* amorphous InGaZnO₄ cooled from the melt at 270 K/ps, In atom (bonded to 6 O at 2.12 to 2.32 Å), defect-free, quenched sample 8: r2SCAN meta-GGA (remark: such values missed their lab check, which had only other elements; a learned potential made the glass; the sign means little, as η is near 1) ¹¹⁵In C_Q -87 MHz, η_Q 0.95